Task: estimate the DFT-r2SCAN result for cubic FeCo4Al3 (Im-3m, cubic).
Answer: cell volume per atom 11.3 Å3/atom